DFT results

Compound, Symmetry, Case, Functional, Unit-cell edge length c [Å], Calculated density [g/cm3], Average distance from each atom to its closest neighbor [Å], d_min(O–first shell) [Å], Longest O bond length in the first coordination shell [Å], Mean transverse strain ε_trans [%]
Pb2SnNb3O9, P-3m1, -1% uniaxial strain along [11-20], DFT (PBEsol), 6.998, 8.066, 2.180, 2.015, 2.019, 0.471